| Compound | Space group | Case | Functional | Mean atomic volume [Å^3/atom] |
|---|---|---|---|---|
| Ge6S2Se3Te | P1, triclinic | - | DFT-PBEsol | 22 |
| CFe2LaSi2Y | Cm, monoclinic | - | DFT-r2SCAN | 17 |
| CoPt4Zn | P4/mmm | - | rVV10 | 15 |
| C2HfSi | R3m, rhombohedral | under uniaxial strain of +0.75% in the [0001] direction | DFT-r2SCAN | 13 |